* rutile TiO2 [P42/mnm], Mg on Ti's site next to a vacancy of O, charge -1, spin 1/2, about C1 symmetry, nucleus: Ti with 6 O at 1.97 to 2.05 Å, with the most spin: HSE06 (remark: not checked against measurements) quadrupole coupling eQVzz/h of ⁴⁷Ti 32.0 MHz, field-gradient asymmetry η 0.03
* hafnium dioxide [Pca21, orthorhombic], O_i–Ti_Hf pair, charge -1, spin 1/2, about C1 symmetry, nucleus: Ti with 7 O at 1.86 to 2.44 Å, part of the defect, 2.96 Å from the atom with the most spin: PBEsol on HSE06 geometries (remark: not checked against measurements; this charge is never the stable one; the electron may be partly the host's own) quadrupole coupling eQVzz/h of ⁴⁷Ti 39.9 MHz
* aluminium nitride, Ti_Al–Ge_Al pair, charge +1, spin 1/2, about Cs symmetry, nucleus: Ti with 4 N at 1.95 to 2.11 Å, part of the defect and with the most spin: HSE06 (remark: not checked against measurements) quadrupole coupling eQVzz/h of ⁴⁷Ti -36.1 MHz, field-gradient asymmetry η 0.15